Calculated properties

| crystal | symmetry | case | functional | result |
|---|---|---|---|---|
| hexagonal KSnAs | P6_3mc | +1% isotropic strain within the (10-10) plane | PET-MAD-S 1.6 (machine-learned potential) | energy relative to the unstrained cell 1.077 meV/atom; mean in-plane stress, positive in tension 0.532 GPa |
| tetragonal Rh4NiAgZn6 | I4/mmm | - | MACE-MPA-0 (machine-learned potential) | shear modulus (Hill average) 55.94 GPa; Young's modulus (Hill average) 148.4 GPa; elastic constant C11 247.3 GPa; elastic constant C12 59.62 GPa; elastic constant C13 121.1 GPa; elastic constant C33 181.3 GPa |